Computed values

Crystal; Symmetry; Case; Method; Remark; Result
monoclinic hafnium(IV) oxide; P2_1/c; S replacing O, charge +3, spin 1/2, on the O site with 3 Hf at a mean 2.08 Å, about C1 symmetry, nucleus: O with 3 Hf at 2.06 to 2.15 Å, 2.53 Å from the atom with the most spin; r2SCAN on HSE06 geometries; "this charge is never the stable one; in a test radical the isotropic part was over 25% off the all-electron value"; "isotropic ¹⁷O HFCC -30.3 MHz; electron–nuclear dipolar coupling constant T for ¹⁷O (A∥ = A_iso + 2T) -15.0 MHz"
the gas-phase dissociative ionization e⁻ + MoF(NH2) → Mo(NH2) + F⁺ + 2 e⁻; -; -; B2GP-PLYP-D3(BJ)//ωB97X-D3(BJ); "not checked against measurements; a structure keeps a stray imaginary mode"; thermochemical threshold E_th(0 K) 22.99 eV
*CH2C(O)O + *O → *CHC(O)O + *OH on Ru(10-15); -; -; r2SCAN+rVV10//rev-vdW-DF2; not checked against measurements; energy of reaction with all species adsorbed separately 0.28 eV
niobium subnitride; P-31m; H bound to the Nb vacancy, H coordination: 3 Nb + 1 N; PBEsol on rescaled r2SCAN geometries; not checked against measurements; "E_b of interstitial H to the vacancy (no ZPE, E_b > 0 for attraction) 0.32 eV; zero-point-corrected vacancy binding energy E_bind of interstitial H (ZPE from r2SCAN, positive when binding is favorable) 0.27 eV"
amorphous SiO2 with 4.1 OH per nm²; -; "tetrakis(dimethylamido)hafnium adsorbed on a full inhibitor layer of acetic acid (bound by AcOH + OH* → C2H3O2* + H2O; 3.4 per nm²), 1.45 nm² cell"; ωB97M-V//r2SCAN+rVV10; "not checked against measurements; one patch of a glass that a learned potential made; the slab has a lower form"; adsorption energy for molecular (undissociated) adsorption, negative if favourable -1.18 eV
α-aluminum(III) oxide; R-3c; Sn replacing Al, charge +1, atom: Al with 6 O at 1.83 to 2.04 Å, 2.8 Å from the defect; r2SCAN ΔSCF; such values missed their lab check, which had only other elements; "Al 2p XPS chemical shift relative to the defect-free host 0.61 eV; initial-state Al 2p binding-energy shift with respect to the pristine crystal 0.63 eV; final-state term of the Al 2p CLS (referenced to the defect-free bulk) -0.02 eV"
elemental tantalum; Im-3m; free-standing (110) slab, 0.47 nm thick,, conduction along [1-1-1] at 300 K, 2 atomic planes thick; r²SCAN; not checked against measurements; "ballistic conductance per unit width at E − E_F = -0.2 eV 10.1 G₀/nm; ballistic conductance per unit width at E − E_F = -0.1 eV 10.4 G₀/nm; ballistic conductance per unit width at E − E_F = +0.1 eV 9.92 G₀/nm; ballistic conductance per unit width at E − E_F = +0.2 eV 9.52 G₀/nm"
NH3* dissociation to NH2* + H* on NH/Ir(111) with 5.8 NH species/nm²; -; supercell area of 1.03 nm²; r2SCAN+rVV10//rev-vdW-DF2; not checked against measurements; energy of reaction with all species adsorbed separately 0.26 eV